DFT results

Compound	Space group	Case	Method	Remark	Solute–vacancy binding energy (positive = attractive) [eV]
NbN	P-6m2	iron diffusion via vacancies, substitutional on the N site, paired with V_N	PBEsol on r2SCAN geometries	not checked against measurements	2.03
TiSi2	Fddd	Co migration by the vacancy mechanism, starting from Co on Si's site and a vacancy of Si, whose lowest pair has Co moved to Ti's site, axes a < b < c	PBEsol on r2SCAN geometries	not checked against measurements; the host rearranges differently round the pair and the lone vacancy	0.93
Ru2Al3	I4/mmm	Na migration by the vacancy mechanism, on Ru's site, paired with a vacancy of Ru	r2SCAN meta-GGA	not checked against measurements	0.82
NbB₂	P6/mmm	rhodium diffusion via vacancies, substitutional on the Nb site, paired with V_Nb	optB86b-vdW on r2SCAN geometries	not checked against measurements	-0.03
TiSi	Pnma	tungsten diffusion via vacancies, substituting for Ti, with an Ti vacancy partner, cell setting b < c < a	PBEsol on r2SCAN geometries	not checked against measurements	0.27
ZrSi₂	Cmcm	cobalt diffusion via vacancies, substitutional on the Zr site, bound to V_Zr, lattice parameters c < a < b	PBEsol on r2SCAN geometries	not checked against measurements	0.75
IrAl	Pm-3m	potassium diffusion via vacancies, substitutional on the Ir site, paired with V_Ir	optB86b-vdW on r2SCAN geometries	not checked against measurements	0.09
AuAl₂	Fm-3m	gallium diffusion via vacancies, substitutional on the Al site, paired with V_Al	PBEsol on r2SCAN geometries	not checked against measurements	0.08